Task: estimate the PET-OMat-S (machine-learned potential) result for a neutral Mg-on-Au antisite in MgScAu2 (space group Fm-3m) (64-atom cell, from the pure elements).
Answer: defect formation enthalpy ΔHf 1.2 eV

Task: estimate the SevenNet-0 (machine-learned potential) result for the neutral point defect V_N (next to 3 W and 3 Zr) in hexagonal zirconium niobium tungsten nitride ZrNbW2N4 (space group P-6m2, #187) (32-site supercell, all Δμ = 0 relative to the elemental phases).
Answer: defect formation enthalpy ΔHf 1.3 eV

Task: estimate the MACE-MPA-0 (machine-learned potential) result for the neutral point defect Sn_Ag (site 4 of 6) in tetragonal Ag-In-Sn compound Ag15InSn4 (space group P4/mmm, #123) (40-site supercell, all Δμ = 0 relative to the elemental phases).
Answer: defect formation enthalpy ΔHf 0.5 eV

Task: estimate the PBEsol result for the neutral point defect V_O in tetragonal CeCuOS (space group P4/nmm, #129) (32-site supercell, all Δμ = 0 relative to the elemental phases).
Answer: defect formation enthalpy ΔHf 6.0 eV

Q: What does AM05 give for the neutral point defect In_As (site 3 of 5) in monoclinic indium gallium arsenide In4GaAs5 (space group Cm, #8) (30-site supercell, all Δμ = 0 relative to the elemental phases) (remark: doubtful: it includes the strain energy of another functional's geometry)?
A: The defect formation enthalpy ΔHf is 2.1 eV.

Task: estimate the SevenNet-0 (machine-learned potential) result for the neutral point defect V_Ba (3-fold site) in triclinic Ba2HgAsSb (space group P-1, #2) (30-site supercell, all Δμ = 0 relative to the elemental phases).
Answer: defect formation enthalpy ΔHf 3.4 eV

Q: What does rVV10 give for the neutral point defect Sb_i in monoclinic Sb8Te3 (space group C2/m, #12) (33-atom host supercell, Sb-rich regime)?
A: The defect formation enthalpy ΔHf is 1.9 eV.

Q: What does PBEsol give for the neutral point defect V_Zn (5-fold site) in tetragonal Ca-Cu-Zn compound CaCu2Zn2 (space group I4/mmm, #139) (30-site supercell, all Δμ = 0 relative to the elemental phases)?
A: The defect formation enthalpy ΔHf is 0.8 eV.

Q: What does r2SCAN give for the neutral point defect V_Zn (site 1 of 5) in trigonal CdZn5S5Te (space group P3m1, #156) (36-site supercell, all Δμ = 0 relative to the elemental phases)?
A: The defect formation enthalpy ΔHf is 3.9 eV.

Q: What does OFR2 give for the neutral point defect V_Ta in rhombohedral TaBSe (space group R-3m, #166) (24-site supercell, all Δμ = 0 relative to the elemental phases) (remark: doubtful: it includes the strain energy of another functional's geometry)?
A: The defect formation enthalpy ΔHf is 4.6 eV.

Q: What does AM05 give for the neutral point defect Li_i in monoclinic ZrTiGe4O12 (space group C2, #5) (36-site supercell, all Δμ = 0 relative to the elemental phases) (remark: doubtful: it includes the strain energy of another functional's geometry)?
A: The defect formation enthalpy ΔHf is -1.3 eV.

Q: What does r2SCAN+SOC give for the neutral point defect V_Hf (site 1 of 2) in orthorhombic hafnium niobium carbide Hf3NbC4 (space group Cmmm, #65) (32-site supercell, all Δμ = 0 relative to the elemental phases) (remark: doubtful: it includes the strain energy of another functional's geometry)?
A: The defect formation enthalpy ΔHf is 7.7 eV.